At the TM level, Ag3Br2Cl3 (Cm) (remark: doubtful: it includes the strain energy of another functional's geometry) shows an energy of mixing from Ag3Cl5 and Ag3Br5 in the C2/m structure of -1.304 meV/atom.